Calculated properties

## clean W(110), surface W atom (bonded to 10 W, and to C of the adsorbate; level with the adsorbate-free surface's top heavy atom) beside intact adsorbed EtCOOH, coverage 0.88 per nm²
r²SCAN on r²SCAN+rVV10 geometries results
Q_Bader of W (ground state): 0.23 e
final-state Bader charge of W, including the core-hole charge: -0.35 e